DFT results

Crystal	Case	Theory	Remark	Favored charge state at E$_{F}$ = E$_{V}$ of orthorhombic Hf$_{0.5}$Zr$_{0.5}$O$_{2}$ [e]	Most stable charge state for E$_{F}$ at the conduction band minimum of orthorhombic Hf$_{0.5}$Zr$_{0.5}$O$_{2}$ [e]
V_O near the orthorhombic Hf$_{0.5}$Zr$_{0.5}$O$_{2}$(100)/amorphous SiO$_{2}$ interface	0.6 Å deep in the a-SiO$_{2}$ layer measured from interface 1, bonded to 1 Hf and 1 Si	HSE06	one site in one model; shallow levels aren't counted; includes a wider rearrangement of the stack	2	0.00